crystal  symmetry  case  theory  remark  result
reaction Ru(EtCp)2(g) + 5/6 [AlH(CH3)2]3(g) → RuAl(s) + 3/2 AlH2(CH3)(g) + 2 cyclo[C(CHCH3)CHCHCHCH](g) + 7/4 C2H4(g) + 5/2 H2(g)  -  -  rev-vdW-DF2  this method missed its lab check, putting depositions too far uphill  E_elec(products) − E_elec(reactants) 5.37 eV; reaction free energy at 200 °C with each gas at 1 bar 0.57 eV; reaction free energy at 300 °C with each gas at 1 bar -0.27 eV; reaction free energy at 400 °C with each gas at 1 bar -1.10 eV
a free-standing (001) film of 6 cation layers cut from tetragonal (P42/nmc) Hf0.5Zr0.5O2  -  indexed on a 3.6 × 3.6 × 5.2 Å cell, Hf and Zr in alternate planes, with 1 × (O added as a peroxide) on each face per 26 Å² cell  PBEsol on r2SCAN+rVV10 geometries  not checked against measurements; the bare film is only metastable; it may have no barrier to the lower form; only metastable  energy of the peroxide-bearing film minus that of the bare film and the O2 consumed, per added O -0.097 eV
P  Cmce  black-phosphorus-type structure, axes a < c < b, in tension along [100], other stresses relaxed  optB88-vdW  past the first instability in r2SCAN+rVV10  true axial stress σ_t under 22.5% tensile strain 16.7 GPa; true axial stress σ_t under 25% tensile strain 17.0 GPa; true axial stress σ_t under 27.5% tensile strain 16.7 GPa; true axial stress σ_t under 30% tensile strain 16.1 GPa
amorphous Ga-Zn oxide (Ga:Zn = 1:2)  -  O atom (neighbours Zn at 1.93 Å (which has 4 O), Zn at 1.98 Å (4 O), Zn at 2.00 Å (4 O), Zn at 2.02 Å (4 O); 3.18 Å from the defect) at an O vacancy (charge +1; the missing O was bonded to 1 Ga and 2 Zn; nearest metals Ga at 1.6 Å, Zn at 1.9 Å, Zn at 2.1 Å, Ga at 2.9 Å and Zn at 3.4 Å)  LAK on r2SCAN geometries  a learned potential made the glass; this form is never the stable one in HSE06  s-channel spin population in the atom's projector augmented-wave sphere 0.003 electrons; spin-up minus spin-down p occupancy of the atom's PAW sphere 0.047 electrons